Calculations on P21/c ZrO₂ co-doped with 6.25% Ta on the cation sublattice and 3.12% N on the anion sublattice (fully relaxed, single Zr₃₀Ta₂O₆₂N₂ SQS) with r2SCAN+rVV10 yield an effective coordination of Ta atoms of 6.4, a mean bond length around Ta of 2.059 Å, an effective coordination of Zr atoms of 6.7, a mean bond length around Zr of 2.143 Å, an effective coordination of O atoms of 3.4 and a mean bond length around O of 2.138 Å. With r2SCAN+rVV10, we obtain for polar orthorhombic (Pca21) Hf0.5Zr0.5O2 with Y on 3.12% of the cation sites and Ta on 3.12% of the cation sites (stress-free, one quasi-random Hf15Zr15YTaO64 cell) an effective coordination of Ta atoms of 6.6, a mean bond length around Ta of 2.046 Å, an effective coordination of O atoms of 3.4 and a mean bond length around O of 2.136 Å. Calculations on non-polar orthorhombic Hf₀.₅Zr₀.₅O₂ (space group Pbcn) co-doped with 3.12 cat.% La and 3.12 cat.% Ta (fully relaxed, single Hf₁₅Zr₁₅LaTaO₆₄ SQS) with r2SCAN+rVV10 yield an effective coordination of Ta atoms of 5.7, a mean bond length around Ta of 1.988 Å, an effective coordination of O atoms of 2.8 and a mean bond length around O of 2.087 Å. With r2SCAN+rVV10, we obtain for Hf₀.₅Zr₀.₅O₂:Ga,Ta (3.12 and 3.12 cat%, respectively) in the monoclinic P21/c phase (fully relaxed, single Hf₁₅Zr₁₅GaTaO₆₄ SQS) an effective coordination of Ta atoms of 6.5, a mean bond length around Ta of 2.040 Å, an effective coordination of O atoms of 3.4 and a mean bond length around O of 2.126 Å. With r2SCAN+rVV10, we obtain for non-polar orthorhombic Hf₀.₅Zr₀.₅O₂ (space group Pbcn) co-doped with 12.5 cat.% Ga and 12.5 cat.% Ta (fully relaxed, single Hf₁₂Zr₁₂Ga₄Ta₄O₆₄ SQS) an effective coordination of Ta atoms of 5.7, a mean bond length around Ta of 1.982 Å, an effective coordination of O atoms of 2.8 and a mean bond length around O of 2.056 Å. Calculations on the polar Pca2₁ phase of Hf₀.₅Zr₀.₅O₂ with 12.5 cat.% In and 12.5 cat.% Ta (fully relaxed, single Hf₁₂Zr₁₂In₄Ta₄O₆₄ SQS) with r2SCAN+rVV10 yield an effective coordination of Ta atoms of 6.5, a mean bond length around Ta of 2.040 Å, an effective coordination of O atoms of 3.3 and a mean bond length around O of 2.125 Å. Calculations on non-polar orthorhombic (Pbcn) Hf0.5Zr0.5O2 with Ta on 6.25% of the cation sites and N on 3.12% of the anion sites (stress-free, one quasi-random Hf15Zr15Ta2O62N2 cell) with r2SCAN+rVV10 yield an effective coordination of Ta atoms of 5.4, a mean bond length around Ta of 1.994 Å, an effective coordination of Hf atoms of 5.8, a mean bond length around Hf of 2.081 Å, an effective coordination of Zr atoms of 5.8 and a mean bond length around Zr of 2.098 Å. With r2SCAN+rVV10, we obtain for the polar Pca2₁ phase of Hf₀.₅Zr₀.₅O₂ with 12.5 cat.% Y and 12.5 cat.% Ta (fully relaxed, single Hf₁₂Zr₁₂Y₄Ta₄O₆₄ SQS) an effective coordination of Ta atoms of 6.4, a mean bond length around Ta of 2.040 Å, an effective coordination of O atoms of 3.3 and a mean bond length around O of 2.132 Å.